Computed values

## ZnIrCrTi (F-43m, No. 216), ε = -3% along [001], all other strain components zero
GGA-PBEsol results
magnetic moment: 0.73 μ_B/atom

## SiO2 (P2_1/c, No. 14), (100) in-plane biaxial strain of -0.75%
rev-vdW-DF2 results
theoretical band gap E_g: 6.30 eV
experimental value: unstrained SiO2 (quartz, P3121): band gap = 9.0 eV (approximate)